Computed values

| Crystal | Space group | Method | Enthalpy of formation [eV/atom] |
|---|---|---|---|
| Nb3C2 | P-3m1 | DFT (PBEsol) | -0.58 |